Computed values

1. O6 Sr1 Te1 Zr1 (space group P312): MACE-MPA-0 (machine-learned potential) frequency of the lowest Γ-point optical mode (negative values denote imaginary frequencies) 93.19 cm-1
2. NaLiZrSe3 (space group C2/m), +1.6% biaxial strain in the (001) plane: PET-MAD-S 1.6 (machine-learned potential) atomic volume 22.8 A^3/atom
3. A15 trivanadium silicide (space group Pm-3n): PET-MAD-S 1.6 (machine-learned potential) (remark: without LO-TO splitting) highest Γ-point phonon frequency 361 cm-1
4. Au2 Ga1 Mg1 Zn1 (space group P3m1): HSE06 hybrid DFT average DOS within approximately ±0.2 eV of the Fermi level 0.199 states/eV per atom
5. Ag2La2ON3 (space group Pm): r2SCAN meta-GGA formation energy from the elements -0.64 eV atom⁻¹
6. Ca5 Nb1 O6 (space group C2/m): DFT (PBEsol) frequency of the lowest Γ-point optical mode (negative values denote imaginary frequencies) 179.0 cm-1
7. Cs1 Lu1 Se2 (space group P-3m1): SCAN calculated smallest valence-to-conduction band gap at the same k-point 2.346 eV
8. Au1 Ba1 I1 O2 Sr1 (space group C2/m): r2SCAN meta-GGA formation energy from the elements -2.13 eV atom⁻¹
9. Co4 Ni1 Pd1 Y6 (space group I4/mmm), +2.4% uniaxial strain along [100]: PET-OMat-S (machine-learned potential) atomic volume 19.6 A^3/atom
10. Bi1 Hg1 Sb1 Sn1 (space group I212121): PET-OMat-S (machine-learned potential) formation energy from the elements 0.09 eV atom⁻¹
11. Ru3 Ti1 (space group Pm-3m): r2SCAN-L average DOS within approximately ±0.2 eV of the Fermi level 1.177 states/eV per atom, average Fermi velocity 4.279 10⁵ m/s
12. Al2 As2 Bi1 In1 (space group P3m1): PBEsol+D3 Voigt–Reuss–Hill shear modulus 26.73 GPa, VRH-averaged elastic modulus E 69.46 GPa, elastic constant C11 97.86 GPa, elastic constant C12 41.10 GPa, elastic constant C13 32.59 GPa, elastic constant C33 110.6 GPa